First-principles data

[B3LYP-D4/C-PCM with 12 explicit outer waters] monoanion [CrO₂F₂(OH)]⁻ in water solution, trigonal bipyramidal, spin multiplicity 1: mean bond length ⟨Cr–F⟩ = 1.885 Å, mean Cr=O distance = 1.579 Å, mean Cr–OH bond distance = 1.770 Å, number of hydrogen bonds donated to outer-sphere water molecules = 1, number of H-bonds accepted from outer-shell waters = 6